DFT results

- NiInGaF$_6$ (nickel indium gallium fluoride) (space group P312): r2SCAN+U shifted to the HSE06 gap refractive index at 589 nm (across c) 1.65, refractive index at 589 nm (along c) 1.63
- h-BN-type ZnO: r2SCAN shifted to the HSE06 gap refractive index at 589 nm (across c) 2.03, refractive index at 589 nm (along c) 2.02; vs expt.: ZnO (wurtzite, P63mc): refractive index 2 (in the basal plane, wavelength within 546-633 nm); ZnO (zincite, P63mc): refractive index 2 (at 656.3 nm, along c)
- LiRh(CO$_3$)$_2$ (space group R$\bar{3}$): r2SCAN shifted to the HSE06 gap refractive index at 589 nm (across c) 2.19, refractive index at 589 nm (along c) 1.80
- Tl$_2$Ca$_2$PuO$_6$ (thallium calcium plutonium oxide) (space group C2/m): r2SCAN shifted to the HSE06 gap refractive index at 589 nm (at 27° from c) 2.15, refractive index at 589 nm (at 45° from a) 2.26, refractive index at 589 nm (along b) 2.28
- PtSiP (space group Pbca): r2SCAN shifted to the HSE06 gap refractive index at 589 nm (along a) 4.49, refractive index at 589 nm (along b) 4.42, refractive index at 589 nm (along c) 4.83
- C14H8Br2 (space group C2/c): r2SCAN+rVV10 shifted to the HSE06 gap refractive index at 589 nm (at 18° from c) 1.62, refractive index at 589 nm (along b) 2.21, refractive index at 589 nm (at 40° from a) 2.45
- Sr$_3$NiRhO$_6$ (strontium nickel rhodium oxide) (space group R$\bar{3}$c): r2SCAN+U shifted to the HSE06 gap refractive index at 589 nm (across c) 1.56, refractive index at 589 nm (along c) 0.26
- NaInO$_2$ (sodium indium oxide) (space group R$\bar{3}$m): r2SCAN shifted to the HSE06 gap refractive index at 589 nm (across c) 1.92, refractive index at 589 nm (along c) 1.84
- ZnFeSnO$_4$ (zinc iron tin oxide) (space group Imma): r2SCAN+U shifted to the HSE06 gap refractive index at 589 nm (along a) 2.05, refractive index at 589 nm (along b) 2.09, refractive index at 589 nm (along c) 2.08
- double perovskite La$_2$MgHfO$_6$: r2SCAN shifted to the HSE06 gap refractive index at 589 nm (at 25° from c) 2.03, refractive index at 589 nm (along b) 2.04, refractive index at 589 nm (at 10° from a) 2.06
- C$_{10}$H$_{20}$O$_6$ (space group P2$_1$): r2SCAN+rVV10 shifted to the HSE06 gap refractive index at 589 nm (at 5° from a) 1.55, refractive index at 589 nm (along b) 1.56, refractive index at 589 nm (nearly perpendicular to the ab plane) 1.57
- Cr$_4$O$_2$SeS (space group Pm): r2SCAN shifted to the HSE06 gap refractive index at 589 nm (at 27° from c) 3.42, refractive index at 589 nm (along b) 3.60, refractive index at 589 nm (at 41° from a) 4.43
- CaEu$_4$F$_{10}$ (calcium europium fluoride) (space group Immm): r2SCAN shifted to the HSE06 gap refractive index at 589 nm (along a) 1.66, refractive index at 589 nm (along b) 1.65, refractive index at 589 nm (along c) 1.66
- CaHfWO6 (space group P-31c): r2SCAN shifted to the HSE06 gap refractive index at 589 nm (across c) 2.13, refractive index at 589 nm (along c) 1.99
- Ta(O$_2$)F$_5$ (space group Imm2): r2SCAN+rVV10 shifted to the HSE06 gap refractive index at 589 nm (along a) 1.50, refractive index at 589 nm (along b) 1.50, refractive index at 589 nm (along c) 1.51
- YCu$_3$Se$_3$ (yttrium copper selenide) (space group R$\bar{3}$): r2SCAN shifted to the HSE06 gap refractive index at 589 nm (across c) 3.39, refractive index at 589 nm (along c) 3.69